HSE06 hybrid DFT predicts that a neutral S-on-Se antisite in a sheet of GeSSe (36-atom cell) (remark: doubtful) has an ionization energy of 6.62 eV.